Simulation summary

According to r2SCAN with semicore states, a Ga atom (bonded to 4 O at 1.81 to 1.86 Å) in a-GaZnO (Ga:Zn = 2:1) (defect-free, melt-quenched sample 8) (remark: such values missed their lab check; a learned potential made the glass; the sign means little, as η is near 1) has a ⁷¹Ga quadrupole coupling C_Q (eQV_zz/h) of 10.8 MHz.